Calculated properties

At the r2SCAN level, La₆N₅ (space group No. 12) shows a formation energy per atom of -1.41 eV per atom.
According to r2SCAN, LaBO3 (space group R3m) has a formation energy per atom of -3.26 eV per atom.
According to r2SCAN, Y₂ScInS₆ (space group No. 146) has a formation energy per atom of -1.90 eV per atom.
At the r2SCAN level, Rh₂ZrAl (space group No. 225) shows a formation energy per atom of -1.02 eV per atom.
At the r²SCAN+rVV10 level, C₁₂H₈Cl₂CuN₄ (space group No. 14) shows a formation energy per atom of -0.01 eV per atom.
At the r2SCAN level, TaNiB₂ (space group No. 62) shows a formation energy per atom of -0.67 eV per atom.
At the r²SCAN+rVV10 level, CsMnP₂S₇ (space group No. 5) shows a formation energy per atom of -0.70 eV per atom.
According to r2SCAN, Zr₂Ni₉Ge (space group No. 123) has a formation energy per atom of -0.35 eV per atom.